MgLi (P-6m2), biaxial ε$_{∥}$ = +0.75%, (10-10) plane | CHGNet 0.3.0 (machine-learned potential) | elastic strain energy 0.231 meV/atom | direction-averaged in-plane stress σ$_{ip}$ (positive for tension) 0.235 GPa
Ru3RhCo2Al6 (Cm), -1.2% biaxial strain in the (001) plane | DFT (PBE) | elastic strain energy 4.855 meV/atom | direction-averaged in-plane stress σ$_{ip}$ (positive for tension) -5.086 GPa
cubic CsCdCl3 (Pm-3m), +3% biaxial strain in the (001) plane, other dimensions held | DFT (LDA) | elastic strain energy 12.35 meV/atom | direction-averaged in-plane stress σ$_{ip}$ (positive for tension) 2.571 GPa
InSc$_{3}$O$_{6}$ (R3), -3.6% uniaxial deformation along [0001], cell otherwise fixed | DFT (PBE) (remark: doubtful) | elastic strain energy 12.52 meV/atom
vacancy-ordered double perovskite Cs2PtCl6 (Fm-3m), +1.5% biaxial strain in the (001) plane | CHGNet 0.3.0 (machine-learned potential) | elastic strain energy 0.607 meV/atom | direction-averaged in-plane stress σ$_{ip}$ (positive for tension) 0.189 GPa
VNb$_{3}$O$_{8}$ (P2/m), biaxial ε$_{∥}$ = -3%, (001) plane | SevenNet-0 (machine-learned potential) | elastic strain energy 9.736 meV/atom | direction-averaged in-plane stress σ$_{ip}$ (positive for tension) -4.202 GPa
HfSnS4 (P-3m1), -0.8% uniaxial strain along [11-20] | PET-OMAD-S+D3(BJ) (machine-learned potential) | elastic strain energy 0.511 meV/atom | uniaxial stress σ (positive in tension) -1.007 GPa
MnFe2Pd4Ni5 (P4mm), -3.6% biaxial strain in the (110) plane | DFT (PBEsol) (remark: doubtful) | elastic strain energy 38.03 meV/atom
TiNbPb$_{2}$O$_{6}$ (P4/mmm), biaxial ε$_{∥}$ = +1.2%, (110) plane | DFT (LDA) | elastic strain energy 2.820 meV/atom | direction-averaged in-plane stress σ$_{ip}$ (positive for tension) 3.349 GPa
liberite (lithium beryllium silicate), uniaxial strain ε = +0.75% along [010] | CHGNet 0.3.0+D3(BJ) (machine-learned potential) | elastic strain energy 0.184 meV/atom | uniaxial stress σ (positive in tension) 0.903 GPa
ordered Sn$_{0.5}$Si$_{0.5}$C (P-4m2), biaxial ε$_{∥}$ = +0.5%, (100) plane | DFT (LDA) | elastic strain energy 0.805 meV/atom | direction-averaged in-plane stress σ$_{ip}$ (positive for tension) 2.151 GPa
Al$_{2}$Cu$_{2}$Ti$_{3}$ (I4mm), biaxial ε$_{∥}$ = -4.5%, (001) plane | MACE-MPA-0 (machine-learned potential) | elastic strain energy 25.98 meV/atom | direction-averaged in-plane stress σ$_{ip}$ (positive for tension) -6.014 GPa
ordered Hf$_{0.5}$Ti$_{0.5}$STe$_{0.25}$Se$_{0.75}$, sheet, -0.75% uniaxial strain along the shortest lattice vector | DFT (r2SCAN) | elastic strain energy 0.532 meV/atom | uniaxial stress (tension positive) -0.525 N/m
Zr2GeSiO8 (I-4), +2.4% uniaxial strain along [110], other dimensions held | MACE-MPA-0+D3(BJ) (machine-learned potential) | elastic strain energy 6.872 meV/atom | uniaxial stress σ (positive in tension) 8.649 GPa
ordered Hf$_{0.5}$Zr$_{0.5}$Si$_{0.5}$Ge$_{0.5}$O$_{4}$ (I-4), shear strain of +2.25% between the [110] and [001] directions | PET-OMAD-S (machine-learned potential) | elastic strain energy 1.211 meV/atom | τ$_{shear}$ 1.705 GPa
NbLaBa$_{2}$O$_{6}$ (C2/m), under biaxial strain of -3% in the (100) plane, other dimensions fixed | PET-OMAD-S+D3(BJ) (machine-learned potential) | elastic strain energy 29.85 meV/atom | direction-averaged in-plane stress σ$_{ip}$ (positive for tension) -10.87 GPa
ordered InAs$_{0.125}$P$_{0.125}$Sb$_{0.75}$ (Imm2), uniaxial strain ε = +1.5% along [100] | PET-OMAD-S (machine-learned potential) | elastic strain energy 1.262 meV/atom | uniaxial stress σ (positive in tension) 0.810 GPa
α-Si3N4 (P31c), +1% uniaxial strain along [1-100] | DFT (PBEsol) | elastic strain energy 1.029 meV/atom | uniaxial stress σ (positive in tension) 3.286 GPa
ordered Sn$_{0.5}$Ge$_{0.5}$O$_{2}$ (Cmmm), +4.5% uniaxial deformation along [100], cell otherwise fixed | rigid-ion Morse (force field) | elastic strain energy 28.19 meV/atom | uniaxial stress σ (positive in tension) 17.56 GPa
SiO$_{2}$ (silicon(IV) oxide) (C222$_{1}$), uniaxial strain ε = +2% along [001] | BKS (force field) | elastic strain energy 1.450 meV/atom | uniaxial stress σ (positive in tension) 1.477 GPa
Ge3Si5 (Amm2), +2% biaxial strain in the (100) plane, other dimensions held | DFT (PBEsol) | elastic strain energy 10.53 meV/atom | direction-averaged in-plane stress σ$_{ip}$ (positive for tension) 3.859 GPa
wurtzite ZnS (P63mc), -3% uniaxial strain along [11-20], other dimensions held | DFT (PBEsol) | elastic strain energy 7.564 meV/atom | uniaxial stress σ (positive in tension) -4.022 GPa
ZrTiO4 (Cmmm), +2.25% uniaxial strain along [010] | rigid-ion Morse (force field) | elastic strain energy 8.936 meV/atom | uniaxial stress σ (positive in tension) 10.68 GPa
PdNiGeSi (Pmn21), -0.5% biaxial strain in the (100) plane | PET-OMat-S (machine-learned potential) | elastic strain energy 0.241 meV/atom | direction-averaged in-plane stress σ$_{ip}$ (positive for tension) -0.510 GPa